DFT results

formula  symmetry  system  theory  density of states within about 0.2 eV of the Fermi level [states/eV per atom]
NbSiAs  -  (100) thin film, about 10 Å thick, with tin in place of the outermost arsenic  r2SCAN  0.456
W2AlN  P63/mmc  (10-10) surface, 7.4 Å film  PBE  0.626